First-principles data

Crystal	Symmetry	System	Functional	Remark	Common logarithm of the diffusion constant in m² s⁻¹ at 100 °C	Common logarithm of the diffusion constant in m² s⁻¹ at 400 °C	Common logarithm of the diffusion constant in m² s⁻¹ at 800 °C	Diffusion E_a (local Arrhenius slope, 400 °C) [eV]	Common logarithm of the diffusion frequency factor D₀ in m²/s at 400 °C
cubic Ag	Fm-3m	C hopping between interstitial positions	r2SCAN + harmonic transition-state theory	this method missed its lab check on diffusivities	-17.0	-11.8	-9.4	0.87	-5.3
TiSi	Pnma	P migration by the interstitial mechanism, in the fastest direction, along [010]	RPBE + harmonic transition-state theory on rescaled r2SCAN geometries and vibrations	not checked against measurements; most of the impurity would be trapped at vacancies, so a measured diffusivity would be lower	-25.6	-17.2	-13.3	1.40	-6.7
hexagonal Si3 Ti5	P63/mcm	S hopping between interstitial positions, slowest diffusion direction, parallel to the (001) plane	PBEsol + harmonic transition-state theory on rescaled r2SCAN geometries and vibrations	not checked against measurements; a lower path may have been missed	-87.0	-50.3	-33.4	6.09	-4.7
cubic C1 Ti1	Fm-3m	O hopping between interstitial positions, resting state: O_C + kicked-out C	PBEsol + harmonic transition-state theory on rescaled r2SCAN geometries and vibrations	not checked against measurements; a lower path may have been missed; most of the impurity would be trapped at vacancies, so a measured diffusivity would be lower	-65.6	-39.8	-27.9	4.29	-7.7